Simulation summary

At the r²SCAN+rVV10 level, Mg₂RhCu₃ in R3̄m shows a bulk modulus K of 123 GPa.

At the DFT (r2SCAN) level, Ti₇Co₁₆PbGe₈ in Fm3̄m shows a bulk modulus K of 187 GPa.

According to DFT (r2SCAN), Hf₅Se₄ in I4/m has a bulk modulus K of 95 GPa.

According to DFT (r2SCAN), Sr2Pt7Al12 in P-6 has a bulk modulus K of 124 GPa.

At the r²SCAN+U level, Ca₂MoO₄ in Pbca shows a bulk modulus K of 142 GPa.

According to DFT (r2SCAN), Tl₃F₅ in Pnma has a bulk modulus K of 44 GPa.

At the DFT (r2SCAN) level, CoSn in P6₃/mmc shows a bulk modulus K of 116 GPa.

According to DFT (r2SCAN), TbPt₇Ge₂ in I4/mmm has a bulk modulus K of 195 GPa.

At the r²SCAN+rVV10 level, Mg₃O(OH)₄ in P3̄m1 shows a bulk modulus K of 67 GPa.

At the DFT (r2SCAN) level, SmIrIn in P6̄2m shows a bulk modulus K of 115 GPa.

At the r²SCAN+rVV10 level, SrPt(PO₄)₂ in C2/m shows a bulk modulus K of 83 GPa.

According to DFT (r2SCAN), Mg3InN in Pm-3m has a bulk modulus K of 77 GPa.

At the r²SCAN+rVV10 level, Ca6N3HCl2 in P-3m1 shows a bulk modulus K of 63 GPa.

According to DFT (r2SCAN), ZrTaN in P4/nmm has a bulk modulus K of 225 GPa.

According to DFT (r2SCAN), Sr₂BeO₃ in Cmce has a bulk modulus K of 107 GPa.

According to r²SCAN+rVV10, WRu₃ in P6̄m2 has a bulk modulus K of 336 GPa.

According to r²SCAN+rVV10, NaCuTe₂ in P4/nmm has a bulk modulus K of 34 GPa.

According to DFT (r2SCAN), sulvanite-type copper tantalum sulfide has a bulk modulus K of 42 GPa.

At the DFT (r2SCAN) level, La2ZrO5 in Pnma shows a bulk modulus K of 144 GPa.

According to DFT (r2SCAN), ZrTiAl in P63/mmc has a bulk modulus K of 113 GPa.

At the DFT (r2SCAN) level, rocksalt lanthanum monotelluride in Fm3̄m shows a bulk modulus K of 58 GPa. When it is measured, the bulk modulus is 60.6 GPa.

At the r²SCAN+rVV10 level, Ca₂YSe₃ in P3̄m1 shows a bulk modulus K of 64 GPa.

At the DFT (r2SCAN) level, Li2Sn in Cmcm shows a bulk modulus K of 33 GPa.

According to DFT (r2SCAN), Li3NdSe3 in R-3 has a bulk modulus K of 39 GPa.